{"compound": "GaAs (gallium arsenide)", "space_group": "F-43m", "system": "interstitial beryllium at the 30° Shockley partial with an gallium core, Burgers vector 1/6⟨112⟩, line along ⟨110⟩, glide plane (111), core structure: glide set, with its core atoms paired along the line, one defect per 16.0 Å of line", "method": "r2SCAN", "remark": "this method missed its lab check in Si; the core shifts or is rebuilt, so it depends on the defects' spacing; includes the potential of a charged line, which depends on the cell", "Eb to the dislocation (Eb > 0 attractive), EF − E_VBM = 0.18 eV [eV]": 1.41, "Eb to the dislocation (Eb > 0 attractive), EF − E_VBM = 0.88 eV [eV]": 1.34}